## ZrTiO<sub>4</sub> (zirconium titanate) [I-4m2, #119], (100) face, thickness t = 9.7 Å
PW91 results
remark: doubtful: it includes the strain energy of another functional's geometry
surface energy: 0.69 J m-2

## (110) zinc blende cadmium(II) sulfide surface [F-43m, #216], thickness t = 8.4 Å
PET-MAD-S 1.6+D3(BJ) (machine-learned potential) results
surface energy: 0.57 J m-2

## cadmium magnesium sulfide (CdMgS<sub>2</sub>) [P3m1, #156], (11-20) face, thickness t = 4.1 Å
DFT-LDA results
remark: doubtful: it includes the strain energy of another functional's geometry
surface energy: 0.60 J m-2

## hafnium titanium silicide (HfTiSi) [Cmcm, #63], (001) face, thickness t = 10.7 Å
GGA-PBEsol results
surface energy: 1.64 J m-2

## (010) intermetallic VPtNi surface [Imm2, #44], thickness t = 7.3 Å
GGA-PBEsol results
remark: doubtful: it includes the strain energy of another functional's geometry
surface energy: 3.06 J m-2

## (11-20) intermetallic AgIn surface [P-6m2, #187], thickness t = 4.8 Å
DFT-LDA results
surface energy: 0.94 J m-2

## zinc-blende BP [F-43m], (110) surface, 20.8 Å film
rev-vdW-DF2 results
remark: doubtful: it includes the strain energy of another functional's geometry
surface energy: 2.24 J m-2

## orthorhombic NbWTi2O8 [No. 71], (001)-oriented surface, 3.4 Å slab
r2SCAN meta-GGA results
surface energy: 1.13 J m-2

## V2AlC MAX phase [P63/mmc], (10-10) surface, 12.6 Å film
PET-OMat-S (machine-learned potential) results
surface energy: 2.95 J m-2

## (0001) Na3As-type trirubidium arsenide surface, thickness t = 10.9 Å
PET-OMat-S (machine-learned potential) results
surface energy: 0.15 J m-2

## (10-10) WZ aluminium arsenide surface, thickness t = 7.0 Å
revPBE results
remark: doubtful: it includes the strain energy of another functional's geometry
surface energy: 0.59 J m-2

## B20 NiSi [P213], (001) surface, 8.9 Å film
WC results
remark: doubtful: it includes the strain energy of another functional's geometry
surface energy: 1.19 J m-2